an As vacancy near the interface of Al2O3 on Ga-terminated GaAs(001), 4.7 Å into the GaAs from interface 1, the upper cation-terminated (001) face of GaAs against Al2O3, at a site bonded to 4 Ga; hybrid DFT (HSE06) (remark: one site in one model; the defect moves or rebonds away from this site; this method missed its lab check); Hubbard U of the defect level, U_eff, with q = -1 as the middle charge state: 0.48 eV; Hubbard U of the defect level, U_eff, with q = -2 as the middle charge state: -0.44 eV
near-interfacial silicon vacancy in a SiO2/Si0.75Ge0.25 heterostructure ((001) orientation, Si0.75Ge0.25 strained in plane to match silicon), at a depth of 7.8 Å in the Si0.75Ge0.25 from interface 1, with 1 Ge + 3 Si as nearest neighbors; DFT (r2SCAN) (remark: one site in one model; the same calculation in HSE06 missed its lab check); Hubbard U of the defect level, U_eff, with q = +1 as the middle charge state: 0.23 eV; Hubbard U of the defect level, U_eff, with q = 0 as the middle charge state: 0.53 eV; Hubbard U of the defect level, U_eff, with q = -1 as the middle charge state: 0.28 eV; Hubbard U of the defect level, U_eff, with q = -2 as the middle charge state: 0.50 eV
an O vacancy near the interface of amorphous Al2O3 on monolayer MoS2, 6.2 Å into the amorphous Al2O3 from interface 1, at a site bonded to 3 Al; HSE06+D3(BJ) (remark: one site in one model; a nearby site is lower; a lower state of another sort isn't counted; includes a wider rearrangement of the stack; not converged with the cell's size; a lower structure may be missing; this method missed its lab check); Hubbard U of the defect level, U_eff, with q = +1 as the middle charge state: -0.85 eV
Si vacancy near the interface of SiO2 on the (1-100) face of 4H-SiC, interface 1, site 1.0 Å inside 4H-SiC, with 3 C and 1 O nearest neighbours bonded; hybrid DFT (HSE06) (remark: one site in one model; the defect moves or rebonds away from this site; includes a wider rearrangement of the stack; not converged with the cell's size; this method missed its lab check); Hubbard U of the defect level, U_eff, with q = +2 as the middle charge state: 0.86 eV
N on O's site near the interface of amorphous SiO2 on amorphous InGaZnO4, 2.5 Å into the amorphous InGaZnO4 from interface 1, at a site bonded to 1 Ga + 1 In + 1 Zn; TASK (remark: one site in one model; a nearby site is lower; a lower state of another sort isn't counted; includes a wider rearrangement of the stack; not converged with the cell's size; the same calculation in HSE06 missed its lab check); Hubbard U of the defect level, U_eff, with q = +2 as the middle charge state: 0.69 eV
V_Ga near the SiO2/GaN interface on the polar faces of GaN, GaN side of interface 1, the Ga-face (0001) of GaN facing SiO2, 6.0 Å in, 4 N neighbours; TASK (remark: one site in one model; not converged with the cell's size; an unsure charge correction; the same calculation in HSE06 missed its lab check); Hubbard U of the defect level, U_eff, with q = -1 as the middle charge state: 0.15 eV; Hubbard U of the defect level, U_eff, with q = -2 as the middle charge state: 0.61 eV
interstitial H near the interface of monoclinic ZrO2(001) on amorphous SiO2, 0.1 Å into the amorphous SiO2 from interface 1, bonded to 1 O at charge +1, bonded to 1 Si + 1 Zr at charge -1; HISS (remark: one site in one model; the H stays a proton, with its electrons on the stack's own atoms; a charge may be bound only by the small cell; the same calculation in HSE06 missed its lab check); Hubbard U of the defect level, U_eff, with q = 0 as the middle charge state: -1.60 eV
an O vacancy near the interface of amorphous Al2O3 on ZnO(11-20), 1.7 Å into the amorphous Al2O3 from interface 1, at a site bonded to 3 Al; TASK (remark: one site in one model; a nearby site is lower; a lower state of another sort isn't counted; a lower structure may be missing; the same calculation in HSE06 missed its lab check); Hubbard U of the defect level, U_eff, with q = +1 as the middle charge state: -1.34 eV
N-on-O substitution close to the Al2O3/GaN(0001) heterointerface, interface 1: amorphous Al2O3 on the (0001) Ga-terminated face of GaN, site 0.8 Å into the Al2O3, bonded to 2 Al + 1 Ga; hybrid DFT (HSE06) (remark: one site in one model; this method missed its lab check); Hubbard U of the defect level, U_eff, with q = 0 as the middle charge state: 0.29 eV
interstitial O defect in the near-interface region of an amorphous HfO2/monolayer WS2 stack, 0.1 Å into the monolayer WS2 from interface 1, bonded to 1 S at charge 0, bonded to 1 H + 1 Hf at charge -2; HSE06+D3(BJ) (remark: one site in one model; the defect moves or rebonds away from this site; this method missed its lab check); Hubbard U of the defect level, U_eff, with q = -1 as the middle charge state: -1.78 eV
Ga_As near the Al2O3/In0.5Ga0.5As(001) heterointerface on the cation-terminated face, in In0.5Ga0.5As, 0.7 Å from Al2O3/In0.5Ga0.5As interface 2, lower cation-terminated In0.5Ga0.5As(001) face, site coordinated by 2 Ga and 2 In; TASK (remark: one site in one model; includes a wider rearrangement of the stack; the defect moves or rebonds away from this site; not converged with the cell's size; its depth differs with its charge; the same calculation in HSE06 missed its lab check); Hubbard U of the defect level, U_eff, with q = 0 as the middle charge state: 0.65 eV
V_N near the Si3N4/GaN interface on the polar faces of GaN, 1.4-Å depth in GaN relative to interface 1, (0001) (Ga-polar) GaN face adjoining Si3N4, bonded to 4 Ga atoms; HISS (remark: one site in one model; a lower state of another sort isn't counted; the same calculation in HSE06 missed its lab check); Hubbard U of the defect level, U_eff, with q = 0 as the middle charge state: 0.18 eV